a Si vacancy with added 2 H near the interface of SiO2 on the polar faces of 4H-SiC, 0.7 Å into the 4H-SiC from interface 1, the Si face, (0001), of 4H-SiC against SiO2 | r²SCAN (remark: one site in one model; one charge is only metastable; the passivant doesn't stay bonded at the defect; the defect moves or rebonds away from this site; includes a wider rearrangement of the stack; its depth differs with its charge; a broken-symmetry spin state; the same calculation in HSE06 missed its lab check) | transition level above valence band of 4H-SiC (+4/0) -0.33 eV | transition level above valence band of 4H-SiC (+2/0) -1.05 eV